DFT (r2SCAN) run on B2MnMo2 [No. 127], (100) face finished: E_surf = 3.2 J m⁻²
DFT (r2SCAN) run on O7Si2Ti2 [No. 12], (31-1) face finished: E_surf = 1.3 J m⁻²
DFT (r2SCAN) run on antiperovskite CTi3Tl, (210) face finished: E_surf = 2.3 J m⁻²
DFT (r2SCAN) run on O4WZr [No. 13], (111) face (remark: perhaps lowered by a distortion) finished: E_surf = 0.6 J m⁻²
DFT (r2SCAN) run on As2MgO6 [No. 162], (10-11) face finished: E_surf = 1.1 J m⁻²
DFT (r2SCAN) run on Sc3OsC4 [Immm], (001) surface finished: E_surf = 1.9 J m⁻²
DFT-PBEsol run on MgRhSb [No. 216], (111) face finished: E_surf = 1.0 J m⁻²
DFT (r2SCAN) run on Au3Rh3Sc2 [No. 47], (013) face finished: E_surf = 1.9 J m⁻²